* Pb3Sn3S2Se4 [P-3m1], (10-10) surface, 7.3 Å film: r2SCAN+rVV10 electron affinity 4.19 eV
* WHfO4(110) [No. 109], film 7.2 angstroms in thickness: HSE06 electron affinity 3.87 eV
* YO2(010) [No. 12], film 7.4 angstroms in thickness: LDA electron affinity 1.75 eV
* BiBaK(11-20) [No. 194], film 12.1 angstroms in thickness: r2SCAN electron affinity 2.40 eV